HSE06 run on V_Ge near the SiO2/Si0.75Ge0.25(001) interface with Si0.75Ge0.25 coherently strained to Si, 2.1 Å deep in Si0.75Ge0.25 from interface 1, site coordinated by 1 Ge and 3 Si (remark: one site in one model; a metastable level; a lower state of another sort isn't counted; this method missed its lab check) finished: vertical charge transition level above the Si0.75Ge0.25 VBM (charge -1 → -2) = 1.05 eV, relaxation energy after the vertical transition from charge -1 to -2 = 0.29 eV, vertical charge transition level above the Si0.75Ge0.25 VBM (charge -2 → -1) = 0.44 eV, relaxation energy after the vertical transition from charge -2 to -1 = 0.31 eV, ΔQ between the relaxed geometries of charge states -1 and -2 = 2.7 amu^½ Å
HSE06 run on Si vacancy near the heterointerface of Si0.75Ge0.25 coherently grown on Si(001), 7.5 Å on the Si side of interface 1, site bonded to 4 Si atoms (remark: one site in one model; this method missed its lab check) finished: vertical charge transition level above the Si0.75Ge0.25 VBM (charge 0 → -1) = 0.70 eV, relaxation energy after the vertical transition from charge 0 to -1 = 0.23 eV, vertical charge transition level above the Si0.75Ge0.25 VBM (charge -1 → 0) = 0.33 eV, relaxation energy after the vertical transition from charge -1 to 0 = 0.15 eV, ΔQ between the relaxed geometries of charge states 0 and -1 = 3.5 amu^½ Å